HSEsol run on MgPSe3 (R-3) finished: calculated min. direct gap = 3.000 eV
HISS run on IrPd2Te6(10-10) surface (P-31m), film thickness 6.2 Å finished: calculated band gap Eg = 0.00 eV
PET-OMat-S (machine-learned potential) run on YScSn (P4/nmm), neutral Sc-on-Sn antisite, 24-atom cell, from the pure elements finished: formation enthalpy = 3.16 eV
optB88-vdW run on lanthanum orthoantimonate(001) surface (I41/a), film thickness 8.7 Å finished: ionization potential = 7.07 eV
PBEsol run on Mg11CrSi12O36 (Imm2) finished: calculated gap between the highest occupied and lowest unoccupied levels = 0.617 eV
PBEsol+DMFT run on PdPtGe (I-4m2), (100) surface, 4.0 Å film finished: largest screened d-shell local moment in the paramagnetic phase = 0.021 μB, largest instantaneous d-shell magnetic moment = 0.698 μB, mass enhancement m*/m = 1.011
LDA run on TaW3Se8 (Pmm2), Va_Se^{×} center (site 3 of 4), 24-atom host supercell finished: DOS near EF (about ±0.4 eV) = 0.192 states/eV per atom
PBEsol run on Zr3Pt4Sb4 (I-42m), Zr_Sb^{×} center (4-fold site), vs. pure elements, 33 atoms/cell finished: formation enthalpy = 1.85 eV